First-principles data

Formula & Space group & Case & Theory & Mean distance to the nearest neighbour [Å] & Shortest distance from Cu to its first shell of neighbours [Å] & Longest distance from Cu to its first shell of neighbours [Å] \\
\hline
CoCuAl & F$\bar{4}$3m & (111) in-plane biaxial strain of +1.5%, no out-of-plane cell relaxation & GGA-PBE & 2.422 & 2.420 & 2.428 \\